First-principles data

At the MACE-MPA-0 (machine-learned potential) level, a neutral Mo-on-Ni antisite (next to 2 Mo and 10 Ni) in MoNi8 [I4/mmm] (27-atom cell, Mo-rich) shows a defect formation energy of 0.47 eV.
At the DFT-PBEsol level, a neutral interstitial F atom in ordered In₀.₈Ga₀.₂N [R3m] (30-atom cell, from the pure elements) shows a defect formation energy of -0.99 eV.
At the DFT-r2SCAN level, a neutral missing vanadium atom (next to 6 O) in F₄MgO₄V₃ [Pm] (24-atom cell, from the pure elements) shows a defect formation energy of 4.58 eV.
At the DFT-r2SCAN level, a neutral interstitial Li atom in BaF₆KV [P3m1] (27-atom cell, from the pure elements) shows a defect formation energy of -1.42 eV.
At the DFT-PBEsol level, a neutral missing Ir atom in Ir₂PdTi₃ [P4/mmm] (24-atom cell, from the pure elements) shows a defect formation energy of 2.71 eV.
At the MACE-MPA-0 (machine-learned potential) level, a neutral missing Gd atom in GdKS₂ [R3̄m] (28-atom cell, from the pure elements) shows a defect formation energy of 8.52 eV.
According to DFT-r2SCAN, a neutral Ni vacancy (site 4 of 5) in Ni14GaAl [P4/mmm] (32-atom cell, from the pure elements) has a defect formation energy of 1.71 eV.
At the r²SCAN+rVV10 level, neutral Ir on the Ni site (next to 4 Co, 4 Ir and 4 Ni) in Co₃IrMoNi₃ [P4̄m2] (32-atom cell, from the pure elements) shows a defect formation energy of -0.07 eV.